DFT results

formula & system & theory & shortest distance from the molecule's O to the surface's Ru [Å] & height of the precursor's Ru above the undisturbed layer's top heavy atom [Å] & net Bader charge of the adsorbed molecule [e] \\
\hline
bare Ru(0001) & RuO4 adsorbed on a full inhibitor layer of acetic acid (bound by AcOH → C2H3O2* + ½ H2; 7.6 per nm²), less one molecule per cell,, 1.57 nm² cell & r2SCAN+rVV10 & 1.94 & -1.4 & -1.30 \\